Computed values

Within HSE06, F on C's site next to a vacancy of C in 4H-SiC in P63mc (on the hexagonal site of C and the quasi-cubic site of C, net spin 0 μB at charge +1 and 1 μB at charge 0, in a metastable form at charge 0) (remark: it has rearranged away from the named sites; such barriers missed their lab check, and real ones can be far lower) is found to have a Marcus capture barrier (electron capture at charge +1) of 0.05 eV and a Marcus capture barrier (hole capture at charge 0) of 1.88 eV.
A C interstitial in cubic diamond (C) (μ_tot(q = +1) = 1 μB, μ_tot(q = 0) = 0 μB) was studied in HSE06 (remark: the spin is unsure; may be a broken-symmetry spin state; other motions may carry the capture; such barriers missed their lab check, and real ones can be far lower), where its Marcus capture barrier (hole capture at charge 0) equals 1.07 eV.
Within DD-r²SCAN, the complex formed by B replacing Si and C replacing Si in beta-Si3N4 (spin magnetic moments of 1 and 0 μB in charge states 0 and -1, respectively, metastable in charge state 0) (remark: the pair isn't bound at some charges; such barriers missed their lab check, and real ones can be far lower) is found to have a Marcus capture barrier (hole capture at charge -1) of 0.06 eV.
Vanadium replacing Ga in zinc blende GaP in F-43m (μ_tot(q = 0) = 2 μB, μ_tot(q = -1) = 3 μB) was studied in DD-r²SCAN (remark: such barriers missed their lab check, and real ones can be far lower), where its Marcus capture barrier (electron capture at charge 0) equals 0.36 eV.
Within HISS, the complex formed by a substitutional Bi dopant and the C interstitial in diamond cubic Si (spin magnetic moments of 0 and 1 μB in charge states +1 and 0, respectively, metastable in charge state 0) (remark: other motions may carry the capture; such barriers missed their lab check, and real ones can be far lower) is found to have a Marcus capture barrier (electron capture at charge +1) of 0.30 eV.
Within DD-r²SCAN, the complex formed by Sn replacing In and a missing In atom in bixbyite In2O3 in Ia-3 (on In bonded to 6 O at 2.18 Å on average and In bonded to 6 O at 2.19 Å on average, magnetization 1 μB per cell at charge +1 and 0 μB per cell at charge 0) (remark: one charge is never the lowest (negative U); the host also self-traps holes; such barriers missed their lab check, and real ones can be far lower) is found to have a Marcus capture barrier (hole capture at charge 0) of 0.11 eV.
Within DD-r²SCAN, Ge replacing Y in cubic Y2O3 (Y site with O coordination number 6 and average bond distance 2.28 Å, supercell moment 1 μB for charge 0, 0 μB for charge -1) (remark: one charge is never the lowest (negative U); other motions may carry the capture; one vibration describes it poorly; the host also self-traps holes; such barriers missed their lab check, and real ones can be far lower) is found to have a Marcus capture barrier (hole capture at charge -1) of 0.80 eV.
Within DD-r²SCAN, the complex formed by S replacing O and a missing Ga atom in β-Ga2O3 (Ga site with 4 O neighbours at a mean 1.84 Å and O site with 3 Ga neighbours at a mean 1.87 Å, magnetic moment 1 μ_B at q = 0 and 0 μ_B at q = -1) (remark: the same atoms are lower as another defect; the host also self-traps holes; such barriers missed their lab check, and real ones can be far lower) is found to have a Marcus capture barrier (hole capture at charge -1) of 1.01 eV.